Computed values

| Crystal | Symmetry | System | Method | Remark | Isotropic ²⁹Si hyperfine coupling a [MHz] | Axial ²⁹Si hyperfine coupling b (A∥ = a + 2b) [MHz] |
|---|---|---|---|---|---|---|
| diamond cubic silicon | Fd-3m | Si_i–Ge_Si pair, charge +1, spin 1/2, about Cs symmetry, nucleus: Si with 6 Si at 2.41 to 2.53 Å, part of the defect and with the most spin | DD-PBE0 on HSE06 geometries | this charge is never the stable one; the isotropic part lacks core polarization | -59.7 | -25.5 |